Computed values

| Crystal | Space group | Case | experiment | Functional | Remark | Calculated Eg (direct) [eV] |
|---|---|---|---|---|---|---|
| CdI2-type silicon disulfide | - | - | - | N12-SX | - | 3.006 |
| tetragonal zinc phosphide | - | 15 GPa | Zn3P2 (P42/nmc) at ambient pressure: band gap 1.5 eV (300 K, direct) | DFT (LDA) | - | 0.224 |
| CsCuGeF6 | P312 | - | - | DFT (r2SCAN) | - | 1.062 |
| GaIn4P4As | R3m | - | - | SOGGA11 | doubtful: the gap is so narrow that the bands may be crossed or inverted | 0.072 |